Computed values

Formula & Symmetry & Case & Method & Remark & Result \\
\hline
RuV$_3$ & Pm$\bar{3}$n & at the lattice parameters of V$_3$Co & DFT (r2SCAN) & doubtful: the average over energy may be far from the value at the Fermi level itself, and can even change the other way & DOS within ~0.2 eV of E$_F$ 0.718 states/eV per atom \\
Pt$_2$Mo & Immm & - & DFT (LDA) & - & DOS within ~0.2 eV of E$_F$ 0.602 states/eV per atom; average v$_F$ 5.422 10⁵ m/s \\
CoNb$_3$ & Pm$\bar{3}$n & - & hybrid DFT (HSE06) & - & DOS within ~0.2 eV of E$_F$ 0.458 states/eV per atom \\
Mo3Ru4Al & Cmmm & - & SOGGA & - & DOS within ~0.2 eV of E$_F$ 0.625 states/eV per atom \\
PdCoRuW & Pmmm & - & DFT (PBEsol) & - & DOS within ~0.2 eV of E$_F$ 0.625 states/eV per atom; average v$_F$ 3.371 10⁵ m/s; spin polarization near E$_F$ -10.98 %; shear modulus (VRH average) 156.6 GPa; Hill-averaged Young's modulus 398.6 GPa; maximum spin magnetic moment on a single atom 0.700 Bohr magnetons \\
AuCu2Zn & P4/mmm & - & optB88-vdW & - & DOS within ~0.2 eV of E$_F$ 0.305 states/eV per atom; average v$_F$ 9.318 10⁵ m/s \\
AlMoN$_2$ & I4$_1$/amd & - & DFT (r2SCAN) & - & DOS within ~0.2 eV of E$_F$ 0.328 states/eV per atom \\
TcRbF$_6$ & Fm$\bar{3}$m & - & DFT (LDA) & doubtful: the average over energy may be far from the value at the Fermi level itself, and can even change the other way & DOS within ~0.2 eV of E$_F$ 2.043 states/eV per atom \\
V$_2$ZrS$_4$Se$_2$ & P$\bar{3}$m1 & - & r2SCAN+rVV10 & - & DOS within ~0.2 eV of E$_F$ 0.355 states/eV per atom; spin polarization near E$_F$ 84.66 %; maximum spin magnetic moment on a single atom 1.280 Bohr magnetons \\
TaSi & Pnma & - & TPSS & - & DOS within ~0.2 eV of E$_F$ 0.514 states/eV per atom \\
CoSr$_2$O$_3$ & Immm & - & DFT (PBEsol) & - & DOS within ~0.2 eV of E$_F$ 0.664 states/eV per atom; spin polarization near E$_F$ -79.21 %; shear modulus (VRH average) 62.15 GPa; Hill-averaged Young's modulus 156.6 GPa; maximum spin magnetic moment on a single atom 1.219 Bohr magnetons; Voigt-Reuss-Hill Poisson ratio ν$_{VRH}$ 0.260 \\
Ga5N4P & R3m & - & rMS-RPBEl & - & DOS within ~0.2 eV of E$_F$ 0.046 states/eV per atom \\
Ta2CrMn & P4/mmm & - & DFT (r2SCAN) & - & DOS within ~0.2 eV of E$_F$ 0.737 states/eV per atom; average v$_F$ 3.905 10⁵ m/s \\
C49 ZrSi$_2$ & - & - & DFT (PBEsol) & - & DOS within ~0.2 eV of E$_F$ 0.227 states/eV per atom; polarization-averaged intraband plasma energy 3.579 eV; bulk resistivity × MFP, directional mean 24.93 10⁻¹⁶ Ω m² \\
1T-NbTe$_2$ & - & - & rev-vdW-DF2 & - & DOS within ~0.2 eV of E$_F$ 0.694 states/eV per atom; average v$_F$ 4.175 10⁵ m/s \\
VTiP & Pmmn & - & vdW-DF-cx & - & DOS within ~0.2 eV of E$_F$ 0.630 states/eV per atom \\